PBE run on hexagonal La₂O₃ (remark: doubtful) finished: me* = 1.51 m₀
LAK run on ZrSn₃S₄Se₄ in P3m1, #156, biaxial ε∥ = +1.2%, (0001) plane finished: me* = 0.56 m₀
LDA run on ordered Mg₀.₅Cd₀.₅Te in R3m, #160, biaxial ε∥ = +1.5%, (0001) plane finished: me* = 0.10 m₀
PBEsol run on SnPbO₃ in Amm2, #38, biaxial ε∥ = -3.6%, (001) plane finished: me* = 0.28 m₀
PBE+D4 run on ZnSiO₃ in Cm, #8, biaxial ε∥ = -1%, (001) plane finished: me* = 0.32 m₀
AM05 run on anhydrite (CaSO₄), biaxial ε∥ = -1.6%, (001) plane finished: me* = 0.53 m₀
RPBE+D3 run on collinsite (Ca₂MgH₄P₂O₁₀), biaxial ε∥ = +2%, (001) plane finished: me* = 0.48 m₀
PBE run on Cd₄SSeTe₂ in P3m1, #156, biaxial ε∥ = +1.5%, (0001) plane (remark: doubtful: the gap is so narrow that the bands may be inverted) finished: me* = 0.05 m₀
PBEsol+D3(BJ) run on MgZn₆O₇ in R3m, #160, biaxial ε∥ = +3%, (0001) plane finished: me* = 0.16 m₀
vdW-DF-cx run on Mg₅Zn₂O₇ in Immm, #71 finished: me* = 0.30 m₀
r2SCAN run on Cs2S3 in Cmc21 finished: me* = 0.69 m₀
r2SCAN run on Se₂SiO₆ in P2₁/c, #14 (remark: doubtful) finished: me* = 1.15 m₀
PBE+D3(BJ) run on Bi₂Sb₂S₃Te₃ in Cm, #8, biaxial ε∥ = +2%, (010) plane finished: me* = 0.18 m₀
GLLB-SC run on rhombohedral MoS₂ finished: me* = 0.62 m₀; vs experiment: MoS2 (P63/mmc): electron mass = 0.85 m_e (approximate, electron-doped surface layer, density of order 1e13 cm-2, ARPES)
LDA run on Na3H6TaO7 in R3, +0.8% biaxial strain in the (0001) plane finished: me* = 0.54 m₀
r²SCAN+rVV10 run on SiSSe in P3m1 finished: me* = 0.34 m₀